Simulation summary

At the DFT (PBEsol) level, PbGe₃ [P3m1, trigonal] shows a mean density of states in a window of roughly ±0.2 eV centred on EF of 0.204 states/eV per atom and a Fermi velocity averaged over the Fermi surface of 4.233 10⁵ m/s. At the DFT-LDA level, Mo2IrCo [P3m1] shows a mean density of states in a window of roughly ±0.2 eV centred on EF of 1.012 states/eV per atom, a Fermi velocity averaged over the Fermi surface of 3.422 10⁵ m/s, a spin polarisation in the vicinity of the Fermi level of -17.43 % and a largest local magnetic moment (spin contribution) of 0.668 Bohr magnetons.